formula & symmetry & method & result \\
\hline
SrCu2GaSe4 & I-42m, no. 121 & DFT (r2SCAN) & free-carrier plasma frequency 1.95 eV; RMS Fermi velocity 2.53 ×10⁵ m/s; ρ_0λ product 37.2 ×10⁻¹⁶ Ω m²; minimum plasma frequency 1.49 eV; largest principal plasma frequency 2.15 eV; ρλ product along the best axis 31.2 ×10⁻¹⁶ Ω m² \\
Na2PbThSe4 & P2/m, no. 10 & r2SCAN+rVV10 shifted to the HSE06 gap & computed blueshift of the absorption onset from the bandgap 0.97 eV; direct absorption onset at α = 10 μm⁻¹ 3.31 eV; direct optical absorption coefficient α at λ = 589 nm 0.00 per μm; ideal PCE at 0.5 μm absorber thickness (direct transitions only) 4.8 % \\
C10H18MnN2O8 & P21/c & r2SCAN+rVV10 & ⟨V_Bader⟩(N) 12.0 Å³; ⟨V_Bader⟩(H) 5.2 Å³; ⟨V_Bader⟩(Mn) 10.0 Å³; ⟨V_Bader⟩(C) 8.5 Å³; ⟨V_Bader⟩(O) 16.7 Å³ \\
C12H16NiO2S8 & P-1, no. 2 & hybrid DFT (HSE06) & computed E_gap 0.96 eV \\